Simulation summary

Task: estimate the r²SCAN result for antimony diffusion via vacancies in rhodium silicide in Pnma (at a Si lattice site with a paired Si vacancy, cell axes ordered b < a < c) (remark: this method missed its lab check).
Answer: extrinsic diffusion activation energy (fixed vacancy concentration) 1.13 eV

Task: estimate the optB86b-vdW on r2SCAN geometries result for indium diffusion via vacancies in Al₃Ru₂ in I4/mmm (on the Al sublattice, in a pair with one Al vacancy) (remark: the same calculation in r2SCAN missed its lab check; an upper bound).
Answer: extrinsic diffusion activation energy (fixed vacancy concentration) 1.06 eV

Q: What does r²SCAN give for copper diffusion via vacancies in AlSc in Pm-3m (on the Sc sublattice, in a pair with one Sc vacancy) (remark: this method missed its lab check; the whole cell distorts, so it may depend on the cell's size; may not be converged with the cell's size; an upper bound)?
A: The extrinsic diffusion activation energy (fixed vacancy concentration) is 1.61 eV.

Q: What does RPBE on r2SCAN geometries give for Bi migration by the vacancy mechanism in NbC in Fm-3m (on Nb's site, paired with a vacancy of Nb) (remark: the same calculation in r2SCAN missed its lab check; the ideal crystal is unstable in this method; an upper bound)?
A: The extrinsic diffusion activation energy (fixed vacancy concentration) is 3.17 eV.

Task: estimate the optB86b-vdW on r2SCAN geometries result for Fe migration by the vacancy mechanism in Ta2N in P-31m (on Ta's site, paired with a vacancy of Ta) (remark: the same calculation in r2SCAN missed its lab check).
Answer: extrinsic diffusion activation energy (fixed vacancy concentration) 2.70 eV

Task: estimate the PBEsol on r2SCAN geometries result for La migration by the vacancy mechanism in PtAl2 in Fm-3m (on Al's site, paired with a vacancy of Al) (remark: the same calculation in r2SCAN missed its lab check; may not be converged with the cell's size).
Answer: extrinsic diffusion activation energy (fixed vacancy concentration) -0.08 eV

Task: estimate the PBEsol on r2SCAN geometries result for Ca migration by the vacancy mechanism in RuAl in Pm-3m (on Ru's site, paired with a vacancy of Ru) (remark: the same calculation in r2SCAN missed its lab check; an upper bound).
Answer: extrinsic diffusion activation energy (fixed vacancy concentration) 1.97 eV

Task: estimate the RPBE on r2SCAN geometries result for tin diffusion via vacancies in Al₃Ni₂ in P-3m1 (initial configuration Sn on Ni site plus V(Ni), ground-state pair has Sn shifted to the Al site) (remark: the same calculation in r2SCAN missed its lab check; an upper bound).
Answer: extrinsic diffusion activation energy (fixed vacancy concentration) 1.19 eV